Calculated properties

orthorhombic Ti3W in Cmmm
functional: HSE06
calculated VBM–CBM gap: 0.00 eV

orthorhombic PtPdScY in Amm2, on the lattice of YScPdCu
functional: rMS-RPBEl
calculated VBM–CBM gap: 0.00 eV

GaAl2P2As in P3m1, at 0.5 GPa
functional: WC
calculated VBM–CBM gap: 1.28 eV

CaNi2Si in R-3m
functional: LDA
calculated VBM–CBM gap: 0.00 eV